BiSbF₆ [Amm2]; LDA (remark: doubtful: it includes the strain energy of another functional's geometry); energy of mixing from BiF3 and SbF3 in the Cmcm structure: 0.579 meV/atom